First-principles data

Within r²SCAN, Ac2AsO2 (P-1, No. 2) is found to have a shortest Ac–O distance of 2.44 Å and a minimum As–As interatomic distance of 2.59 Å. Within r2SCAN+U+rVV10, Fe2NaBr8 (P-1, No. 2) is found to have a shortest Fe–Br distance of 2.33 Å and a shortest Na–Br distance of 2.93 Å.